DFT results

At the r²SCAN level, LaPt2GeSb (P21/m) shows a real permittivity ε′ at 633 nm of 2.3 and an ε_2 at 633 nm of 14.
According to r²SCAN, La2CuGe3 (Fmmm, no. 69) has a real permittivity ε′ at 633 nm of -0.16 and an ε_2 at 633 nm of 19.
At the r²SCAN level, MgNi3Al9 (C2/m, no. 12) shows a real permittivity ε′ at 633 nm of -10 and an ε_2 at 633 nm of 32.
According to r²SCAN, Au2ZnSn (Pmmn, no. 59) has a real permittivity ε′ at 633 nm of -6.3 and an ε_2 at 633 nm of 20.